First-principles data

| Compound | Case | Functional | ¹⁴N HFC principal value A_ii (lowest in magnitude) [MHz] | Intermediate-magnitude principal value of the ¹⁴N hyperfine tensor [MHz] | Largest-magnitude principal component of the nitrogen-14 hyperfine interaction [MHz] | Core-polarization contribution to the ¹⁴N isotropic hyperfine coupling constant [MHz] |
|---|---|---|---|---|---|---|
| AlN | (Nᵢ–Hf_Al) defect complex, charge +1, spin 1/2, about C1 symmetry, nucleus: N with 1 N at 1.34 Å, 2 Al at 1.86 to 1.93 Å and 1 Hf at 2.14 Å, part of the defect, 1.34 Å from the atom with the most spin | DFT-HSE06 | -7.81 | -8.80 | 39.5 | -15.3 |